Calculated properties

With transition-state theory on r2SCAN+rVV10 (no better than guessing on published processes), we obtain for the initial uptake of MoO2Cl2 after the inhibitor butylphosphonic acid (100 Pa; a layer with a one-molecule gap in each cell wherever it stays) on bare Mo(110) versus AlN(0001), with NH2 on three in four of the top Al atoms and NH3 on the rest (precursor at 10 Pa) (remark: this method missed its lab check on sticking probabilities; first steps on ideal surfaces, not a film's selectivity; the limits are for a further step that takes 1 s or no time; this approach missed its lab check on selectivity) a lower bound on log10(r$_{uptake}$ on Mo(110) / r$_{uptake}$ on AlN) at 250 °C of -5.9 and an upper limit of log10(R_Mo(110)/R_AlN) for uptake at 250 °C of -2.6.